According to HSE06-D3//r2SCAN+rVV10, the WF₆/β-Si₃N₄(101̄0) adsorption system, bare surface (coverage 0.76 per nm², reacted: split into WF4 (on N) and 2 × F (on Si), 2 W-F bonds opened) (remark: not checked against measurements; other products may be lower) has a reactive adsorption energy from the gas (negative if exothermic) of -7.26 eV. According to rev-vdW-DF2//r2SCAN+rVV10, CF on clean anatase TiO₂(101) (coverage 0.86 per nm², reacted: split into CO (with O from the surface, on Ti) and F (on Ti), 1 C-F bond opened) (remark: not checked against measurements; electrons probably enter the slab's conduction band, so it's sensitive to the cell and method; other products may be lower) has a reactive adsorption energy from the gas (negative if exothermic) of -4.46 eV. At the r2SCAN+rVV10 level, NF3 adsorbed on Si0.5Ge0.5(100), with OH on each dimer's Si and H on its Ge, on alternate sides of the row (coverage 0.82 per nm², reacted: split into NF2 (on Ge) and F (on Si), 1 F-N bond opened) (remark: not checked against measurements; one random arrangement of the alloy; other products may be lower) shows a reactive adsorption energy from the gas (negative if exothermic) of -3.52 eV. At the ωB97M-V//r2SCAN+rVV10 level, ClF3 adsorbed on hydroxylated β-Ga2O3(010), with 5.8 terminal OH and 5.8 bridging OH per nm² (coverage 0.73 per nm², reacted: split into F2Cl (on O) and F (on Ga), 1 Cl-F bond opened) (remark: not checked against measurements; other products may be lower) shows a reactive adsorption energy from the gas (negative if exothermic) of -2.46 eV. According to RPBE-D3//r2SCAN+rVV10, SiH2(NEt2)2 adsorbed on hydroxylated bixbyite In2O3(111), with 3.4 bridging OH per nm² (coverage 0.56 per nm², reacted: split into SiC8H21N2 (on O) and H (on O), 1 Si-H bond opened) (remark: not checked against measurements; electrons probably enter the slab's conduction band, so it's sensitive to the cell and method; other products may be lower) has a reactive adsorption energy from the gas (negative if exothermic) of -2.39 eV. At the rev-vdW-DF2//r2SCAN+rVV10 level, Ti(OiPr)4 adsorbed on hydroxylated rutile SnO2(110), with 4.7 terminal OH and 4.7 bridging OH per nm² (coverage 0.58 per nm², reacted: TiC12H29O4 (with H from the surface, on O)) (remark: not checked against measurements; depends on the slab's thickness; other products may be lower) shows a reactive adsorption energy from the gas (negative if exothermic) of -1.49 eV. According to vdW-DF2, GeH4 adsorbed on W(110), with half a layer of O in threefold hollows (2×1) (coverage 0.88 per nm², reacted: split into GeH3 (on W) and H (on W), 1 Ge-H bond opened) (remark: not checked against measurements; other products may be lower) has a reactive adsorption energy from the gas (negative if exothermic) of -0.70 eV. According to RPBE-D3//r2SCAN+rVV10, BCl₃ on GaN(101̄0) with full OH coverage of the top Ga atoms and full H coverage of the top N atoms (one per atom) (coverage 1.01 per nm², reacted: split into BOHCl2 (with OH from the surface, unbound) and Cl (on Ga), 1 B-Cl bond opened) (remark: not checked against measurements; other products may be lower) has a reactive adsorption energy from the gas (negative if exothermic) of -1.72 eV. At the rev-vdW-DF2//r2SCAN+rVV10 level, ClF₃ adsorbate on Si(110) with a complete Si–H termination layer (coverage 0.80 per nm², reacted: split into Cl (on Si) and 3 × F (on Si), 3 Cl-F bonds opened) (remark: not checked against measurements; other products may be lower) shows a reactive adsorption energy from the gas (negative if exothermic) of -10.18 eV. According to rev-vdW-DF2//r2SCAN+rVV10, CoCp(CO)2 adsorbed on Ge(100)-(2×1), with one OH and one H on each dimer, and every OH on the same side of the row (coverage 0.78 per nm², reacted: CoC7H6O3 (with OH from the surface, on Ge)) (remark: not checked against measurements; other products may be lower) has a reactive adsorption energy from the gas (negative if exothermic) of -0.86 eV. At the r2SCAN+rVV10 level, acetic acid adsorbed on AlN(0001), with OH on three in four of the top Al atoms and H2O on the rest (coverage 1.00 per nm², reacted: split into C2H3O2 (on Al) and H (on O), 1 O-H bond opened) (remark: not checked against measurements; the slab has an unscreened polarization field; the surface is metastable, as it has a lower form; other products may be lower) shows a reactive adsorption energy from the gas (negative if exothermic) of -1.10 eV. At the rev-vdW-DF2//r2SCAN+rVV10 level, Zr(NMe2)4 adsorbed on α-cristobalite SiO2(101) with 4.9 F per nm² (coverage 0.61 per nm², reacted: split into ZrC6H18N3F (with F from the surface, on O and Si) and C2H6N (on Si), 1 Zr-N bond opened) (remark: not checked against measurements; other products may be lower) shows a reactive adsorption energy from the gas (negative if exothermic) of -0.97 eV. At the HSE06-D3//r2SCAN+rVV10 level, CF₂ on unpassivated amorphous HfO₂ (coverage 0.84 per nm², reacted: split into CF (on Hf and O) and F (on Hf), 1 C-F bond opened) (remark: not checked against measurements; one small patch, and a learned potential made the glass; other products may be lower) shows a reactive adsorption energy from the gas (negative if exothermic) of -4.02 eV. At the vdW-DF2 level, Pt(MeCp)Me3 adsorbed on bare NiSi(010), in the setting Pnma, whose b is the shortest axis (coverage 0.89 per nm², reacted: split into PtC2H6 (on Ni and Si), C6H7 (on Ni and Si) and CH3 (on Si), 6 Pt-C bonds opened) (remark: not checked against measurements; the thin slab distorts; the surface is metastable, as it has a lower form; other products may be lower) shows a reactive adsorption energy from the gas (negative if exothermic) of -3.22 eV.